{"formula": "HfZrNi8As4", "sg": "Cmmm, orthorhombic", "case": "+2% biaxial strain in the (100) plane, other dimensions held", "xc": "PBEsol", "density of states within about 0.4 eV of the Fermi energy [states/eV per atom]": 0.745, "elastic strain energy [meV/atom]": 13.32, "average in-plane stress (tensile positive) [GPa]": 8.030}
{"formula": "PtIn4", "sg": "Im-3m", "xc": "HSEsol", "remark": "doubtful", "Debye temperature from elastic constants [K]": 201.6}
{"formula": "WCo6Al5", "sg": "Cmmm, orthorhombic", "case": "spins ferromagnetic", "xc": "PBEsol", "density of states within about 0.4 eV of the Fermi energy [states/eV per atom]": 0.558, "spin polarization near the Fermi level [%]": 25.95, "maximum local spin moment [μ_B]": 0.568}
{"formula": "Fe6GaGe", "sg": "P4/mmm, tetragonal", "case": "+3% biaxial strain in the (001) plane", "xc": "PBEsol", "net magnetic moment μ [μB per atom]": 1.7}
{"formula": "Au3Ni5", "sg": "I-4m2, tetragonal", "case": "no spin", "xc": "HSE06", "theoretical VBM–CBM gap [eV]": 0.0}
{"formula": "Sc3Al", "sg": "Pm-3m, cubic", "case": "on the lattice of Sc3Sn", "xc": "r2SCAN", "theoretical VBM–CBM gap [eV]": 0.0}
{"formula": "Ba7Bi3O2", "sg": "I4/mmm", "xc": "SevenNet-l3i5 (machine-learned potential)", "C44 [GPa]": 8.82, "ν_VRH": 0.330, "polycrystalline longitudinal sound velocity [km/s]": 2.424, "transverse sound velocity vt of the polycrystalline aggregate [km/s]": 1.220, "Debye temperature from elastic constants [K]": 121.7}
{"formula": "VWS4", "sg": "C2/m, monoclinic", "xc": "r2SCAN+D3(BJ)", "formation energy [eV atom⁻¹]": -1.0}
{"formula": "Zn2LaBiO6", "sg": "R-3, rhombohedral", "case": "+3.6% shear strain between [11-20] and [1-100]", "xc": "N12", "remark": "doubtful", "mh* (harmonic average over directions) [m0]": 1.709}
{"formula": "NbTi2O6", "sg": "P-31m, trigonal", "xc": "MACE-MPA-0 (machine-learned potential)", "cell volume per atom [Å3/atom]": 11}
{"formula": "Zr2Pt6B", "sg": "Fm-3m, cubic", "xc": "PBEsol", "formation energy [eV atom⁻¹]": -0.8}
{"formula": "ICl3", "sg": "P-1", "xc": "HSE06+D3", "theoretical VBM–CBM gap [eV]": 2.9}
{"formula": "Hf4CoGa", "sg": "P4/mcc, tetragonal", "xc": "PBEsol", "wavenumber of the lowest-lying optical phonon at the Brillouin zone centre (negative if imaginary) [1/cm]": 61.61}
{"formula": "Sn6CuTeSe", "sg": "P-6, hexagonal", "xc": "SevenNet-l3i5 (machine-learned potential)", "formation energy [eV atom⁻¹]": 0.0}
{"formula": "Zn3Hg4STe6", "sg": "R3m, rhombohedral", "xc": "Stillinger-Weber (force field)", "C44 [GPa]": 15.49, "ν_VRH": 0.348, "polycrystalline longitudinal sound velocity [km/s]": 3.125, "transverse sound velocity vt of the polycrystalline aggregate [km/s]": 1.510, "Debye temperature from elastic constants [K]": 163.1}
{"formula": "rhodium(IV) oxide (RhO2)", "sg": "R-3m, rhombohedral", "xc": "r2SCAN+D3(BJ)", "theoretical VBM–CBM gap [eV]": 0.0}